Computed values

c-Si, Sc_Si center, charge 0, spin 1/2, about Cs symmetry, nucleus: Si with 4 Si at 2.35 to 2.36 Å, 3.39 Å from the atom with the most spin, mean of 3 alike / DFT-HSE06 (remark: sensitive to the k-mesh; rough, as it's sensitive to the k-mesh; the isotropic part lacks core polarization) / isotropic ²⁹Si hyperfine parameter A_iso -22.2 MHz / axial spin-dipolar term b of the ²⁹Si A-tensor (A∥ = a_iso + 2b) -4.51 MHz
β-Si3N4 [P63/m], interstitial H next to interstitial O, charge 0, spin 1/2, about C1 symmetry, nucleus: Si with 4 N at 1.72 to 1.76 Å, 2.82 Å from the atom with the most spin / DFT-HSE06 (remark: this charge is never the stable one; the isotropic part lacks core polarization) / isotropic ²⁹Si hyperfine parameter A_iso 7.75 MHz / axial spin-dipolar term b of the ²⁹Si A-tensor (A∥ = a_iso + 2b) -0.85 MHz
4H-SiC, nearest-neighbor Mg_Si–H_i pair, 4H polytype, charge +1, spin 1, on the quasi-cubic site of Si, about Cs symmetry, nucleus: Si with 4 C at 1.85 to 1.88 Å, 1.85 Å from the atom with the most spin, mean of 2 alike / DD-PBE0 on HSE06 geometries (remark: the isotropic part lacks core polarization) / isotropic ²⁹Si hyperfine parameter A_iso 11.8 MHz / axial spin-dipolar term b of the ²⁹Si A-tensor (A∥ = a_iso + 2b) 0.22 MHz
α-quartz SiO2 [P3221], vanadium (V, which isn't a vacancy) on Si's site, charge 0, spin 1/2, about C2 symmetry, nucleus: Si with 4 O at 1.61 to 1.62 Å, 3.14 Å from the atom with the most spin, mean of 2 alike / r2SCAN on HSE06 geometries (remark: the isotropic part lacks core polarization) / isotropic ²⁹Si hyperfine parameter A_iso -17.2 MHz / axial spin-dipolar term b of the ²⁹Si A-tensor (A∥ = a_iso + 2b) -1.36 MHz